DFT results

crystal; symmetry; functional; result
NiCu2Zn5; I4/mmm; r2SCAN meta-GGA; "400–700 nm absorption cross section per volume of a sphere in water in the small-particle limit 17 μm²/μm³; 700–1350 nm absorption cross section per volume of a sphere in water in the small-particle limit 3.6 μm²/μm³"
KSrScBr6; P-31c; r2SCAN+rVV10; "shortest Sc–Br bond length 2.66 angstrom; shortest Sr–Br bond length 3.03 angstrom; shortest K–Br bond length 3.23 angstrom"
Y2VRu3; Cmmm; r2SCAN meta-GGA; "Re(ε) at 633 nm -3.5; dielectric loss factor ε″ at 633 nm wavelength 32"
hexagonal nickel nitride; -; r2SCAN meta-GGA; DOS at EF 0.53 per eV per atom